Relaxed structures from a DFT study of these cases:
- an O vacancy with added 2 H near the interface of Al2O3 on Al0.25Ga0.75N(0001)
- an O vacancy near the interface of Al2O3 on Al0.25Ga0.75N(0001)

They can include metastable forms and reference structures, such as a clean host or a free molecule. Learned potentials proposed many of the starting structures, and made any amorphous part.

A periodic cell (Al71Ga56H6N75O78, charge +2), relaxed in r2SCAN:
286
Lattice="11.4785 0 0 -0.4415 11.47 0 -0.3357 -0.4538 23.5157" pbc="T T T"
N 5.577 3.197 0.014
N 0.788 10.095 0.032
N 2.534 4.015 0.109
N 10.955 4.801 0.126
N 7.851 5.516 0.052
N 6.925 8.625 0.145
N 0.357 1.694 0.196
N 8.722 2.417 0.166
N 4.713 6.312 0.193
N 3.947 9.343 0.247
N 6.54 0.18 0.297
N 1.736 7.091 0.269
N 10.04 7.859 0.305
N 9.118 10.928 0.337
Al 5.176 1.47 0.718
Ga 2.182 2.194 0.723
Ga 7.351 3.745 0.703
Ga 2.562 10.638 0.749
Ga 10.48 3.013 0.769
Ga 4.325 4.485 0.767
Ga 1.228 5.267 0.816
Ga 9.575 6.014 0.818
Ga 6.544 6.79 0.77
Al 3.485 7.587 0.849
Ga 0.355 8.358 0.85
Ga 10.964 11.351 0.815
Al 8.282 0.732 0.891
Ga 8.666 9.097 0.905
Al 5.667 9.854 0.853
N 5.176 1.4 2.656
N 2.158 2.175 2.689
N 10.518 2.974 2.709
N 7.399 3.738 2.682
N 4.322 4.498 2.714
N 6.529 6.812 2.718
N 3.402 7.566 2.728
N 5.667 9.9 2.733
N 2.553 10.674 2.704
N 10.954 11.374 2.747
N 8.242 0.688 2.76
N 1.245 5.309 2.757
N 9.616 6.022 2.76
N 0.396 8.31 2.785
N 8.727 9.094 2.811
Al 6.505 0.186 3.342
Al 3.449 0.936 3.327
Ga 5.641 3.199 3.32
Ga 2.557 3.98 3.34
Ga 4.76 6.292 3.348
Ga 3.877 9.371 3.344
Ga 0.372 1.702 3.354
Ga 8.735 2.481 3.357
Ga 10.953 4.753 3.382
Ga 7.833 5.515 3.359
Al 1.689 7.051 3.375
Ga 10.072 7.812 3.389
Ga 6.953 8.588 3.408
Ga 0.815 10.117 3.396
Ga 9.167 10.894 3.394
N 6.53 0.171 5.242
N 3.417 0.892 5.24
N 0.323 1.718 5.307
N 8.788 2.476 5.309
N 5.654 3.213 5.272
N 2.558 3.973 5.288
N 10.933 4.706 5.338
N 7.818 5.547 5.309
N 4.81 6.313 5.3
N 1.678 7.035 5.271
N 10.042 7.837 5.338
N 3.858 9.385 5.293
N 0.839 10.122 5.341
N 9.181 10.834 5.343
N 6.998 8.562 5.353
Ga 8.295 0.677 5.921
Ga 5.187 1.427 5.893
Ga 2.113 2.185 5.929
Al 10.511 2.954 5.934
Ga 7.423 3.736 5.916
Ga 4.335 4.509 5.888
Ga 1.235 5.248 5.932
Ga 9.609 6.024 5.926
Al 6.54 6.81 5.914
Ga 3.449 7.578 5.909
Ga 0.358 8.32 5.933
Al 8.738 9.083 5.935
Ga 5.649 9.86 5.931
Al 2.57 10.627 5.913
Ga -0.081 -0.088 5.953
N 5.178 1.436 7.843
N 10.509 2.895 7.844
N 4.292 4.492 7.829
N 6.55 6.813 7.797
N 8.761 9.088 7.834
N 2.597 10.595 7.814
N -0.044 -0.065 7.915
N 8.307 0.697 7.881
N 2.079 2.212 7.907
N 7.451 3.699 7.869
N 1.27 5.205 7.907
N 9.624 6.006 7.876
N 3.461 7.614 7.862
N 0.368 8.298 7.89
N 5.612 9.856 7.89
Al 8.758 2.444 8.449
Ga 5.645 3.226 8.427
Ga 4.796 6.296 8.438
Ga 6.524 0.188 8.486
Ga 3.418 0.909 8.493
Al 0.347 1.684 8.507
Al 2.596 3.953 8.454
Ga 10.926 4.705 8.469
Ga 7.826 5.53 8.489
Ga 1.717 7.023 8.464
Ga 10.063 7.794 8.489
Ga 6.988 8.588 8.505
Al 3.877 9.363 8.471
Ga 0.84 10.088 8.498
Ga 9.205 10.867 8.501
N 8.783 2.454 10.337
N 4.794 6.264 10.346
N 5.617 3.253 10.371
N 2.67 3.946 10.372
N 7.8 5.54 10.43
N 1.741 6.978 10.447
N 3.879 9.392 10.386
N 6.485 0.214 10.451
N 3.391 0.869 10.472
N 0.321 1.679 10.461
N 10.906 4.669 10.454
N 10.083 7.757 10.467
N 6.989 8.7 10.454
N 0.895 10.03 10.473
N 9.244 10.858 10.461
Ga 7.415 3.715 10.9
Al 4.398 4.55 10.942
Ga 1.261 5.158 10.861
Al 5.634 9.919 10.937
Ga 8.304 0.675 11.049
Ga 5.143 1.504 11.015
Ga 2.104 2.201 11.023
Al 10.459 2.908 11.017
Ga 9.56 5.975 11.032
Ga 3.535 7.559 10.951
Ga 0.404 8.217 10.992
Ga -0.018 -0.173 11.092
Ga 8.784 9.086 11.077
Al 2.588 10.592 11.121
Ga 6.475 6.89 11.33
H 8.345 0.683 12.588
O 4.681 4.696 12.735
O 1.19 4.9 12.713
O 5.384 9.949 12.693
O 7.321 3.362 12.752
H 8.008 6.132 12.793
O 3.887 7.418 12.828
O 4.749 1.973 12.871
O 10.386 2.917 12.854
O 8.967 5.934 12.933
O 0.403 7.815 12.944
O 9.321 9.101 12.937
O -0.088 10.791 12.915
O 2.651 10.825 12.941
O 1.852 2.321 12.977
Al 5.343 8.332 13.503
Al 5.684 3.359 13.611
Al 0.499 3.458 13.618
Al 8.735 2.824 13.738
Al 0.812 6.283 13.74
Al -0.447 9.197 13.683
Al 3.878 5.911 13.762
Al 4.22 10.709 13.83
Al 3.32 2.165 13.965
Al 1.605 -0.162 14.174
Al 8.539 8.74 14.443
O 11.029 5.356 14.538
O 6.833 8.362 14.533
O 8.58 1.255 14.638
O 2.342 6.153 14.667
Al 9.24 5.727 14.751
O 4.282 9.217 14.81
O 5.463 0.374 14.916
O 4.09 3.53 14.851
O 0.289 0.786 15.021
O 9.76 7.565 15.03
O 2.982 0.782 15.066
O 6.634 2.902 15.098
O 9.003 3.933 15.052
O 5.009 6.398 15.093
O 0.73 9.709 15.064
Al 10.035 0.437 15.257
O 0.779 3.334 15.364
O 9.17 10.179 15.371
Al 6.959 1.095 15.527
O 7.5 5.822 15.506
H 4.566 6.284 15.948
Al 6.623 7.284 15.956
Al 7.455 4.125 16.173
Al -0.225 4.711 16.256
Al 4.385 0.799 16.409
Al 2.193 6.393 16.428
Al 0.47 1.894 16.522
Al 4.013 9.048 16.516
Al 4.279 3.855 16.595
O 2.451 8.146 16.677
O 7.163 11.145 16.674
O 10.197 1.227 16.807
O 9.658 5.652 16.83
O 0.559 6.2 16.828
O 8.05 8.148 16.793
Al 0.953 9.211 16.759
Al 9.807 7.417 16.896
Al 8.313 9.888 16.94
O 6.013 1.464 17.103
O 5.315 7.922 17.131
O 3.694 2.309 17.219
O 5.873 4.429 17.221
O 3.228 5.208 17.225
O 10.746 8.91 17.295
O 3.895 10.662 17.279
O -0.262 3.397 17.505
O 8.419 3.664 17.672
O 1.32 1.194 17.912
Al 9.595 2.407 17.954
Al 7.019 0.549 18.128
O 1.515 9.827 18.371
Al 9.046 5.218 18.533
O 8.479 1.161 18.804
O 9.759 7.199 18.828
O 8.523 9.857 18.752
Al 5.055 7.586 18.884
Al 3.394 2.301 18.974
Al 5.905 4.573 19.039
Al 1.422 -0.08 19.102
Al 10.233 9.129 19.056
O 2.127 3.615 19.154
Al 2.922 5.26 19.235
O 3.722 8.727 19.174
Al 4.007 10.578 19.205
O 5.817 10.813 19.16
Al 0.302 3.444 19.29
O 4.646 5.926 19.256
O 1.674 6.572 19.294
O 10.697 10.874 19.307
O 3.345 0.548 19.443
O 10.641 4.888 19.406
O 10.591 2.158 19.493
Al 1.942 8.373 19.509
O 4.874 3.196 19.561
O 7.531 5.16 19.555
Al 9.912 0.581 19.68
Al -0.182 6.573 19.687
O 6.467 8.065 19.737
Al 7.037 9.67 19.677
O 0.14 8.416 19.961
O 1.546 -0.332 21.001
O 3.049 5.067 21.143
O 6.715 1.984 21.215
O 0.557 3.606 21.176
O 3.929 10.528 21.157
O 9.303 0.547 21.337
O 3.379 2.234 21.346
O 2.058 8.585 21.322
O 5.798 4.709 21.415
O 10.785 6.28 21.432
O 7.283 9.707 21.41
Al 3.15 0.39 21.538
Al 5.256 2.877 21.473
O 8.933 3.782 21.457
Al 7.589 5.072 21.526
O 9.961 9.193 21.502
O 8 6.869 21.561
O 4.823 7.582 21.558
Al 0.482 9.516 21.617
Al 6.621 8.023 21.722
Al 8.315 2.068 21.809
Al 2.233 3.596 21.759
Al 10.589 4.468 21.756
Al 4.469 5.838 21.854
Al 3.664 8.93 21.913
Al 9.607 7.459 22.004
Al 8.754 10.408 22.058
H 0.015 1.213 22.69
H 6.237 -0.279 22.787
H 1.37 6.656 22.764
N 3.153 0.452 23.503

A periodic cell (Al71Ga56H6N75O78, charge +2), relaxed in r2SCAN:
286
Lattice="11.4785 0 0 -0.4415 11.47 0 -0.3357 -0.4538 23.5157" pbc="T T T"
N 3.489 0.891 0.016
N 5.572 3.185 0.03
N 2.524 4.006 0.142
N 10.951 4.8 0.121
N 7.839 5.499 0.061
N 0.8 10.095 0.063
N 0.354 1.688 0.2
N 8.721 2.405 0.151
N 4.709 6.296 0.214
N 6.913 8.595 0.183
N 6.534 0.169 0.315
N 1.732 7.086 0.282
N 10.038 7.848 0.321
N 3.944 9.331 0.256
N 9.112 10.924 0.331
Al 5.173 1.463 0.73
Ga 2.178 2.181 0.735
Ga 7.346 3.724 0.691
Ga 10.473 3.01 0.755
Ga 4.321 4.468 0.781
Ga 1.217 5.264 0.823
Ga 9.567 6.006 0.813
Ga 6.539 6.768 0.79
Ga 2.562 10.629 0.767
Ga 10.954 11.345 0.81
Al 8.281 0.724 0.882
Al 3.481 7.579 0.857
Ga 0.35 8.357 0.857
Ga 8.663 9.095 0.901
Al 5.662 9.842 0.863
N 5.171 1.402 2.673
N 2.154 2.175 2.706
N 10.514 2.978 2.708
N 7.394 3.735 2.688
N 4.316 4.498 2.734
N 6.522 6.805 2.741
N 3.398 7.566 2.74
N 5.658 9.899 2.748
N 2.553 10.674 2.725
N 8.239 0.69 2.76
N 1.239 5.311 2.771
N 9.61 6.021 2.767
N 0.391 8.312 2.798
N 8.723 9.096 2.817
N 10.948 11.377 2.751
Al 6.501 0.19 3.34
Al 3.444 0.938 3.337
Ga 8.732 2.483 3.349
Ga 5.638 3.201 3.325
Ga 2.551 3.982 3.348
Ga 0.365 1.704 3.35
Ga 10.948 4.755 3.382
Ga 7.83 5.51 3.36
Ga 4.752 6.291 3.358
Al 1.685 7.054 3.38
Ga 10.066 7.814 3.386
Ga 6.949 8.588 3.406
Ga 3.87 9.37 3.354
Ga 0.808 10.122 3.395
Ga 9.162 10.898 3.388
N 6.522 0.186 5.244
N 3.41 0.904 5.256
N 0.32 1.729 5.31
N 8.785 2.488 5.311
N 5.649 3.227 5.287
N 2.556 3.986 5.306
N 10.934 4.717 5.35
N 7.814 5.556 5.319
N 4.801 6.325 5.317
N 1.678 7.046 5.28
N 10.037 7.849 5.346
N 3.845 9.392 5.309
N 0.831 10.135 5.344
N 9.174 10.847 5.345
N 6.99 8.572 5.358
Ga -0.087 -0.075 5.947
Ga 8.288 0.691 5.911
Ga 5.18 1.44 5.893
Ga 2.105 2.2 5.936
Al 10.509 2.962 5.929
Ga 7.42 3.745 5.912
Ga 4.331 4.524 5.9
Ga 1.237 5.267 5.938
Ga 9.607 6.034 5.918
Al 6.533 6.82 5.91
Ga 3.442 7.587 5.927
Ga 0.359 8.335 5.924
Al 8.729 9.098 5.928
Ga 5.638 9.875 5.917
Al 2.558 10.639 5.92
N 5.169 1.459 7.85
N 10.51 2.907 7.844
N 6.542 6.829 7.801
N 8.743 9.114 7.835
N 2.578 10.614 7.827
N -0.054 -0.044 7.914
N 8.293 0.723 7.876
N 2.071 2.24 7.924
N 7.448 3.718 7.876
N 4.293 4.522 7.855
N 1.277 5.24 7.925
N 9.625 6.021 7.881
N 3.455 7.627 7.894
N 0.372 8.322 7.882
N 5.593 9.884 7.875
Al 8.76 2.464 8.441
Ga 5.64 3.245 8.427
Ga 10.943 4.712 8.441
Ga 10.072 7.828 8.448
Ga 6.514 0.205 8.478
Ga 3.408 0.93 8.491
Al 0.343 1.695 8.52
Al 2.595 3.981 8.469
Ga 7.822 5.547 8.463
Ga 4.798 6.322 8.464
Ga 1.703 7.062 8.507
Ga 6.954 8.618 8.477
Al 3.866 9.388 8.469
Ga 0.815 10.108 8.511
Ga 9.194 10.903 8.483
N 8.792 2.485 10.333
N 6.474 0.236 10.444
N 5.623 3.281 10.38
N 2.681 3.989 10.392
N 10.926 4.685 10.434
N 7.817 5.564 10.437
N 4.838 6.312 10.401
N 10.082 7.8 10.417
N 6.921 8.731 10.426
N 3.86 9.424 10.383
N 9.21 10.905 10.444
N 3.383 0.892 10.473
N 0.316 1.691 10.482
N 1.729 7.038 10.52
N 0.847 10.057 10.483
Ga 7.422 3.723 10.875
Ga 1.27 5.2 10.885
Ga 9.606 6.013 10.858
Ga 8.283 0.709 11.043
Ga 5.135 1.521 11
Ga 2.102 2.229 11.027
Al 10.471 2.93 11.025
Al 4.414 4.582 10.965
Ga 3.546 7.607 10.97
Ga 8.735 9.128 10.965
Al 5.588 9.966 10.974
Ga -0.063 -0.171 11.148
Ga 0.359 8.277 11.118
Al 2.544 10.606 11.085
Ga 6.552 6.944 11.294
H 8.272 0.803 12.581
O 1.134 4.96 12.726
O 5.273 10.046 12.735
O 4.777 1.989 12.848
O 7.388 3.521 12.769
O 4.727 4.75 12.753
O 9.019 8.901 12.794
O 10.414 2.966 12.862
H 8.158 5.28 12.873
O 4.037 7.475 12.85
O 2.52 10.748 12.881
O 1.897 2.389 12.969
O 0.164 7.856 13.017
O -0.304 10.714 12.96
O 8.855 5.937 13.081
Al 8.088 7.604 13.498
Al 5.7 3.376 13.619
Al 0.544 3.485 13.629
Al 5.226 8.545 13.671
Al 8.783 2.833 13.76
Al 3.913 5.967 13.776
Al 0.766 6.359 13.752
Al 10.538 9.182 13.897
Al 4.034 10.869 13.898
Al 3.343 2.141 13.959
Al 1.095 11.12 14.127
O 8.704 1.264 14.626
O -0.426 5.417 14.626
O 2.349 6.229 14.614
O 6.826 8.433 14.659
O 4.14 3.507 14.824
O 5.571 0.398 14.856
O 3.167 0.61 14.919
O 9.463 7.581 14.937
O 4.196 9.341 14.899
O 0.462 0.798 15.034
Al 9.291 5.694 14.955
O 6.693 2.887 15.063
O 9.025 3.925 15.088
O 0.696 9.632 15.084
O 9.438 10.179 15.056
Al 10.186 0.428 15.24
O 4.995 6.423 15.153
Al 7.071 1.073 15.442
O 0.845 3.359 15.371
O 7.47 5.801 15.542
Al 7.98 9.522 15.771
H 4.538 6.19 15.989
Al 6.563 7.215 16.091
Al 7.47 4.074 16.218
Al -0.133 4.714 16.311
Al 4.573 0.765 16.395
Al 2.25 6.376 16.406
O 7.241 10.959 16.385
Al 0.553 1.924 16.55
Al 4.34 3.834 16.57
Al 3.978 9.059 16.617
O 2.46 8.118 16.7
O 10.323 1.254 16.764
O 9.692 5.705 16.818
Al 0.941 9.152 16.755
O 0.676 6.115 16.926
O 7.935 8.164 16.922
Al 9.62 7.482 16.966
O 6.204 1.353 17.055
O 3.812 2.249 17.123
O 3.325 5.198 17.128
O 5.915 4.381 17.239
O 5.271 7.909 17.188
O 10.755 8.812 17.274
O 3.963 10.688 17.319
O -0.223 3.394 17.522
O 8.487 3.683 17.677
Al 7.189 0.259 17.935
Al 9.623 2.368 17.941
O 1.51 1.333 17.984
O 1.543 9.826 18.331
O 8.508 1.092 18.631
Al 9.056 5.225 18.576
Al 3.264 2.245 18.821
O 9.694 7.132 18.843
Al 5.045 7.579 18.955
Al 10.269 9.235 18.985
Al 1.518 -0.069 19.103
O 2.105 3.639 19.124
Al 5.872 4.529 19.077
O 5.904 10.706 19.095
O 3.727 8.749 19.197
O 8.665 10.017 19.176
O -0.638 10.937 19.185
Al 0.277 3.386 19.318
Al 2.908 5.245 19.306
O 4.621 5.909 19.262
O 1.69 6.579 19.343
Al 4.092 10.592 19.25
O 10.644 4.859 19.446
O 3.389 0.534 19.469
O 10.565 2.073 19.475
O 4.768 3.179 19.529
Al 1.93 8.386 19.509
Al 9.85 0.407 19.578
O 7.51 5.124 19.566
Al -0.194 6.58 19.674
Al 7.106 9.6 19.733
O 6.49 8.007 19.777
O 0.111 8.426 19.919
O 1.575 -0.341 21.015
O 6.709 2.01 21.207
O 0.556 3.557 21.192
O 3.033 5.041 21.185
O 3.973 10.526 21.184
O 9.28 0.527 21.289
O 2.042 8.598 21.325
O 3.375 2.213 21.421
Al 5.214 2.849 21.438
O 5.776 4.686 21.398
O 10.802 6.286 21.435
O 8.935 3.774 21.461
Al 7.581 5.047 21.523
O 7.233 9.666 21.494
Al 3.166 0.383 21.563
O 8.009 6.844 21.592
O 4.805 7.557 21.566
O 10.018 9.2 21.599
Al 0.468 9.527 21.639
Al 10.592 4.467 21.734
Al 8.324 2.045 21.774
Al 2.226 3.561 21.794
Al 6.615 7.987 21.762
Al 4.459 5.814 21.877
Al 3.656 8.922 21.918
Al 9.62 7.46 22.012
Al 8.741 10.395 22.033
H 0.015 1.209 22.694
H 6.227 -0.302 22.805
H 1.36 6.65 22.777

A periodic cell (Al71Ga56H6N75O78, charge +2), relaxed in r2SCAN:
286
Lattice="11.4785 0 0 -0.4415 11.47 0 -0.3357 -0.4538 23.5157" pbc="T T T"
N 3.485 0.885 0.02
N 5.569 3.18 0.035
N 2.52 4.002 0.132
N 10.942 4.797 0.13
N 7.832 5.496 0.064
N 0.794 10.093 0.062
N 0.349 1.685 0.201
N 8.714 2.401 0.154
N 4.704 6.292 0.2
N 6.91 8.595 0.184
N 6.528 0.166 0.318
N 1.727 7.083 0.283
N 10.031 7.845 0.327
N 3.938 9.33 0.255
N 9.105 10.922 0.333
Al 5.169 1.46 0.731
Ga 2.175 2.179 0.73
Ga 7.341 3.721 0.692
Ga 10.467 3.005 0.757
Ga 4.316 4.467 0.77
Ga 1.214 5.258 0.817
Ga 9.56 6.004 0.815
Ga 6.53 6.766 0.783
Al 3.479 7.575 0.849
Ga 2.558 10.624 0.766
Ga 10.948 11.342 0.807
Al 8.275 0.721 0.885
Ga 0.346 8.354 0.854
Ga 8.657 9.093 0.903
Al 5.657 9.84 0.862
N 5.17 1.398 2.678
N 2.152 2.172 2.705
N 10.511 2.973 2.712
N 7.393 3.731 2.692
N 4.316 4.494 2.73
N 6.519 6.802 2.74
N 3.397 7.564 2.737
N 5.656 9.897 2.75
N 2.551 10.671 2.728
N 8.236 0.687 2.765
N 1.238 5.307 2.769
N 9.607 6.018 2.77
N 0.39 8.309 2.798
N 8.72 9.094 2.821
N 10.945 11.375 2.751
Al 6.499 0.187 3.342
Al 3.443 0.936 3.337
Ga 0.365 1.7 3.349
Ga 5.636 3.198 3.324
Ga 2.551 3.978 3.343
Ga 8.73 2.478 3.353
Ga 10.946 4.751 3.378
Ga 7.827 5.507 3.358
Ga 4.75 6.287 3.353
Al 1.684 7.05 3.374
Ga 10.064 7.811 3.382
Ga 6.947 8.585 3.404
Ga 3.869 9.367 3.352
Ga 0.807 10.121 3.392
Ga 9.161 10.896 3.389
N 6.524 0.181 5.249
N 3.414 0.902 5.259
N 0.324 1.725 5.312
N 8.786 2.481 5.319
N 5.65 3.22 5.292
N 2.559 3.981 5.303
N 10.933 4.713 5.348
N 7.816 5.551 5.32
N 4.802 6.321 5.317
N 1.678 7.043 5.278
N 10.038 7.844 5.344
N 3.848 9.391 5.313
N 0.834 10.135 5.343
N 9.176 10.845 5.349
N 6.992 8.569 5.36
Ga -0.083 -0.077 5.949
Ga 8.288 0.684 5.918
Ga 5.183 1.433 5.9
Ga 2.109 2.197 5.936
Al 10.512 2.957 5.928
Ga 7.422 3.741 5.913
Ga 4.332 4.519 5.897
Ga 1.237 5.259 5.926
Ga 9.608 6.029 5.917
Al 6.536 6.816 5.904
Ga 3.443 7.585 5.92
Ga 0.358 8.336 5.914
Al 8.733 9.095 5.925
Ga 5.643 9.871 5.921
Al 2.56 10.639 5.919
N 10.517 2.901 7.844
N 6.548 6.824 7.796
N 8.755 9.11 7.832
N 2.583 10.619 7.83
N -0.045 -0.047 7.919
N 8.293 0.712 7.891
N 5.177 1.448 7.864
N 2.08 2.239 7.928
N 7.454 3.715 7.883
N 4.299 4.517 7.856
N 1.278 5.23 7.912
N 9.629 6.016 7.886
N 3.454 7.628 7.893
N 0.372 8.328 7.871
N 5.604 9.878 7.885
Al 8.768 2.456 8.437
Ga 5.645 3.237 8.427
Ga 10.949 4.705 8.44
Ga 4.802 6.32 8.446
Ga 10.08 7.825 8.445
Ga 6.516 0.195 8.507
Ga 3.412 0.932 8.505
Al 0.353 1.693 8.521
Al 2.599 3.981 8.47
Ga 7.824 5.546 8.466
Ga 1.687 7.054 8.473
Ga 6.973 8.609 8.472
Al 3.871 9.394 8.461
Ga 0.826 10.105 8.517
Ga 9.205 10.897 8.488
N 8.806 2.474 10.327
N 5.634 3.274 10.383
N 2.689 3.997 10.394
N 10.934 4.679 10.439
N 4.83 6.324 10.388
N 10.101 7.789 10.419
N 6.965 8.707 10.414
N 3.868 9.424 10.379
N 6.471 0.21 10.5
N 3.386 0.901 10.498
N 0.33 1.691 10.479
N 7.813 5.567 10.451
N 1.699 7.032 10.47
N 0.871 10.053 10.497
N 9.233 10.898 10.453
Ga 9.61 6.006 10.848
Ga 7.441 3.716 10.853
Ga 1.276 5.205 10.897
Ga 3.502 7.593 10.854
Ga 8.301 0.699 11.045
Ga 5.132 1.527 11.032
Ga 2.104 2.247 11.049
Al 10.485 2.924 11.022
Al 4.426 4.59 10.954
Ga 8.766 9.119 10.975
Al 5.62 9.9 10.983
Ga 0.368 8.271 11.124
Al 2.566 10.614 11.109
Ga -0.035 -0.162 11.152
Ga 6.535 6.952 11.315
H 8.34 0.813 12.583
O 7.434 3.482 12.748
O 4.826 4.777 12.707
O 1.171 4.999 12.738
O 5.356 9.775 12.735
O 3.726 7.418 12.826
O 9.143 8.905 12.796
O 4.744 2.092 12.891
O 10.426 2.963 12.857
H 8.12 5.338 12.87
O 2.627 10.746 12.926
O 1.878 2.45 12.975
O -0.205 10.759 12.964
O 8.84 5.954 13.101
O 0.265 7.876 13.063
H 3.022 7.895 13.299
Al 5.782 3.414 13.539
Al 8.242 7.653 13.593
Al 8.817 2.791 13.732
Al 0.512 3.554 13.667
Al 5.326 8.208 13.738
Al 0.78 6.345 13.822
Al 4.2 10.652 13.813
Al 10.653 9.262 13.907
Al 3.311 2.278 13.998
Al 3.964 5.676 14.005
Al 1.598 -0.239 14.184
O 8.656 1.247 14.63
O 11.046 5.296 14.584
O 2.373 6.213 14.687
O 6.969 8.46 14.66
O 5.517 0.334 14.792
O 4.012 3.85 14.817
O 5.152 6.694 14.816
O 4.216 9.209 14.853
O 0.401 0.829 15.028
O 3.064 0.805 14.994
Al 9.278 5.624 14.979
O 9.543 7.508 14.967
O 6.564 2.887 15.065
O 8.969 3.864 15.08
O 0.75 9.704 15.106
O 9.465 10.162 15.073
Al 10.146 0.423 15.27
Al 7.008 1.042 15.411
O 0.892 3.363 15.399
O 7.475 5.757 15.566
Al 7.998 9.504 15.815
Al 6.504 7.161 16.035
Al 7.419 4.047 16.223
Al 4.483 0.762 16.339
Al -0.104 4.714 16.335
O 7.232 10.953 16.373
Al 0.547 1.923 16.549
Al 2.284 6.397 16.47
Al 4.301 3.93 16.617
Al 3.997 9.024 16.582
O 2.461 8.136 16.72
O 10.303 1.257 16.782
O 9.714 5.655 16.818
O 0.651 6.19 16.834
Al 0.952 9.168 16.774
O 7.949 8.119 16.925
O 6.144 1.313 17.006
Al 9.644 7.45 16.95
O 3.812 2.307 17.082
O 5.268 7.886 17.181
O 5.889 4.42 17.258
O 3.217 5.168 17.301
O 10.761 8.809 17.271
O 3.925 10.668 17.262
O -0.22 3.392 17.534
O 8.453 3.67 17.678
Al 7.15 0.257 17.912
Al 9.592 2.364 17.948
O 1.515 1.316 17.963
O 1.538 9.825 18.358
O 8.469 1.083 18.625
Al 9.046 5.215 18.574
Al 3.255 2.241 18.788
O 9.701 7.11 18.83
Al 5.045 7.572 18.941
Al 10.263 9.231 18.974
Al 1.507 -0.068 19.108
Al 5.86 4.541 19.107
O 5.876 10.69 19.066
O 2.081 3.594 19.182
O 3.718 8.734 19.201
O 8.654 10.011 19.173
Al 4.062 10.576 19.221
O -0.651 10.936 19.182
Al 0.254 3.367 19.341
Al 2.894 5.225 19.273
O 4.618 5.915 19.309
O 1.659 6.566 19.328
O 3.388 0.536 19.445
O 10.534 2.062 19.474
O 4.755 3.177 19.52
O 10.63 4.846 19.458
Al 1.919 8.372 19.515
Al 9.821 0.391 19.568
O 7.51 5.12 19.577
Al -0.209 6.572 19.688
Al 7.088 9.601 19.724
O 6.48 8.007 19.781
O 0.094 8.424 19.93
O 1.57 -0.338 21.015
O 6.698 1.997 21.209
O 0.528 3.534 21.213
O 3.013 5.039 21.177
O 3.957 10.524 21.173
O 9.265 0.521 21.285
O 2.031 8.589 21.328
O 3.38 2.201 21.433
Al 5.204 2.837 21.435
O 5.769 4.673 21.393
O 10.788 6.28 21.445
O 8.923 3.767 21.471
Al 7.575 5.044 21.526
O 7.217 9.671 21.488
Al 3.164 0.378 21.565
O 7.999 6.843 21.597
O 4.8 7.561 21.578
O 10.004 9.198 21.608
Al 0.458 9.524 21.634
Al 10.576 4.461 21.744
Al 8.314 2.037 21.775
Al 2.216 3.551 21.772
Al 6.605 7.989 21.757
Al 4.446 5.812 21.851
Al 3.648 8.921 21.912
Al 9.609 7.459 22.018
Al 8.727 10.392 22.033
H 0.008 1.21 22.695
H 6.224 -0.303 22.807
H 1.357 6.646 22.777
